- C at the [1-10] Σ11 (332) symmetric tilt grain boundary in bcc Mo, best interstitial site found, one segregated atom per 0.93 nm² of boundary plane: r2SCAN meta-GGA (remark: this method missed its lab check) energy change on moving the solute from an interstitial site in bulk Mo to the segregation site -2.14 eV